DFT results

Task: estimate the r2SCAN result for the yttrium carbide Y4C3 (space group #220).
Answer: electron DOS mass mde 0.74 m0, effective DOS Nc (T = 300 K) 1.6e+19 cm^-3, energy separation between the two lowest conduction bands 0.00 eV, valence-band hole effective mass 0.27 m0, density-of-states mass md* for holes 0.65 m0 and effective DOS Nv (T = 300 K) 1.3e+19 cm^-3

Task: estimate the r2SCAN+rVV10 result for C9H11N3O2 (space group P-1).
Answer: electron DOS mass mde 11 m0, effective DOS Nc (T = 300 K) 8.8e+20 cm^-3, energy separation between the two lowest conduction bands 0.07 eV, valence-band hole effective mass 11 m0, density-of-states mass md* for holes 7.2 m0 and effective DOS Nv (T = 300 K) 4.9e+20 cm^-3